r2SCAN run on hexagonal VSi2 (P6222), migration of the Br interstitial, resting configuration: Br on an Si site, Si pushed out, highest-energy saddle for in-plane (001) diffusion, Br bonded to 3 V and 2 Si, Si atoms shifted from lattice positions finished: shortest Br-V distance = 2.16 Å, shortest Br-Si distance = 2.24 Å, distance of Br from the nearest ideal Si site (a vacated one) = 1.41 Å, length of Br's hop = 2.12 Å